DFT results

At the PBEsol level, the (10-10) hexagonal In₃RhIr₂Mg₃ surface [P-62m, No. 189] (19.9 Å thick film) shows a calculated E_gap of 0.00 eV. At the HSE06 level, the (010) monoclinic SnCdPb₃Te₅ surface [Cm, No. 8] (4.5 Å thick film) shows a calculated E_gap of 1.72 eV. According to HISS, a sheet of tetragonal OsO₂Cl₂ [I4/mmm, No. 139] (2-layer) has a calculated E_gap of 0.00 eV. According to HSE06, monoclinic Zr₂Hf₂Mg₃SrSb₈ [C2/m, No. 12] has a calculated E_gap of 0.00 eV.